## Te2As2S [R-3m]
HSE12s results
computed energy band gap: 1.0 eV

## palladium bismuth sulfide (PdBiS) [No. 198], I$_{S}$ center, sublattice concentration 1/8
r2SCAN+SOC results
remark: doubtful: it includes the strain energy of another functional's geometry
energy of substitution: 0.8 eV

## Zr-Al-Pb compound Zr$_{5}$AlPb$_{2}$ [No. 140], (101) facet, 7.4 Å thick film
HSEsol results
remark: doubtful: it includes the strain energy of another functional's geometry
E$_{surf}$: 1.8 J/m^2

## Fe-Co-Ga compound Fe$_{2}$Co$_{3}$Ga [No. 10]
PBEsol results
computed energy band gap: 0.0 eV

## tin platinum oxide (SnPtO$_{4}$) [No. 12]
sX-LDA results
remark: doubtful
hole effective mass (harmonic mean over directions): 1.926 m₀

## MoNbSe$_{2}$Te$_{2}$ [No. 8]
HSE06+D3(BJ) results
DOS within ~0.2 eV of E$_{F}$: 0.371 states/eV per atom

## ordered GeSe$_{0.75}$Te$_{0.25}$ [No. 6], neutral Se$_{Te}$ center, 32-atom simulation cell
sX-LDA results
computed largest spacing between adjacent energy levels near the Fermi level: 1.050 eV
computed HOMO-LUMO energy gap ΔE$_{HL}$: 1.050 eV

## Ca-Cu-Zn compound Ca$_{3}$Cu$_{7}$Zn$_{2}$ [No. 166]
r2SCAN results
bulk modulus B: 80 GPa